First-principles data

Task: estimate the GGA-PBE result for a neutral Nb vacancy in TiNbCo4 (space group F-43m) (24-atom cell).
Answer: density of states N(E) averaged over approximately EF ± 0.4 eV 1.445 states/eV per atom, spin polarization ratio near the Fermi energy -23.29 % and maximum site-projected spin moment 0.813 μB

Q: What does LDA give for a neutral germanium-site vacancy in GeSb2Se4 (space group No. 166) (28 atoms per supercell) (remark: doubtful)?
A: The density of states N(E) averaged over approximately EF ± 0.4 eV is 0.362 states/eV per atom.

Q: What does PBE0 give for HfSiC2 (space group No. 8)?
A: The calculated largest energy gap near the Fermi level is 2.437 eV and the calculated electronic gap between occupied and empty levels is 2.437 eV.

Q: What does GGA-PBE give for the (001) surface of Co2GeSi (space group P21) (13.7 Å film)?
A: The WF is 4.50 eV.

Q: What does BLYP give for CoNiCu2 (space group Cm)?
A: The density of states N(E) averaged over approximately EF ± 0.4 eV is 0.998 states/eV per atom, the spin polarization ratio near the Fermi energy is -62.58 % and the maximum site-projected spin moment is 1.619 μB.

Q: What does r²SCAN give for the (010) surface of ordered In0.5Al0.5N (space group No. 33) (film thickness 10.0 Å) (remark: doubtful: it includes the strain energy of another functional's geometry)?
A: The specific surface energy is 1.96 J/m^2.

Task: estimate the optB88-vdW result for HfZrSi2 (space group P21/m).
Answer: density of states N(E) averaged over approximately EF ± 0.2 eV 0.244 states/eV per atom

Q: What does GGA-PBE give for a neutral strontium-site vacancy (9-fold site) in SrSi2 (space group No. 62) (Si-rich environment, 24 atoms per supercell) (remark: doubtful: it includes the strain energy of another functional's geometry)?
A: The formation energy is 2.93 eV.

Task: estimate the MACE-MPA-0 (machine-learned potential) result for a neutral nitrogen-site vacancy (site 1 of 2) in Hf4AlN3 (space group No. 194) (48-atom simulation cell, with respect to the elemental phases).
Answer: formation energy 3.66 eV

Task: estimate the revTPSS result for the (10-10) surface of wurtzite AlN (space group No. 186) (film thickness 16.2 Å).
Answer: electron affinity (EA) 2.70 eV
In the lab, AlN (P63mc) shows an electron affinity of 1.9 eV.

Q: What does GGA-PBEsol give for the (11-20) surface of In3AsSb2 (space group No. 156) (film thickness 9.0 Å)?
A: The ionization potential (IP) is 4.69 eV.

Task: estimate the r2SCAN+D3(BJ) result for the (11-20) surface of Li5NCl2 (space group No. 166) (film thickness 7.2 Å).
Answer: ionization potential (IP) 3.54 eV

Task: estimate the SCAN result for Cl substituting for Se (next to 6 Sb) in BiSb3Se3Te3 (space group Cm) (1 in 9) (remark: doubtful).
Answer: net spin magnetic moment per cell 0.194 μB and maximum site-projected spin moment 0.011 μB

Q: What does GGA-PBE give for YScTa2O8 (space group No. 3)?
A: The atomic volume is 12.4 Å3/atom.

Task: estimate the r²SCAN result for the (11-20) surface of BeGeAs2 (space group No. 160) (film thickness 7.6 Å).
Answer: ionization potential (IP) 5.19 eV

Q: What does GGA-PBEsol give for a neutral beryllium antisite on the nickel site in BeNi (space group No. 123) (-0.8% biaxial strain in the (001) plane, 32-atom supercell)?
A: The mean outward relaxation of the nearest neighbours around the defect is 0.005 Å and the maximum change in position of a host atom is 0.032 Å.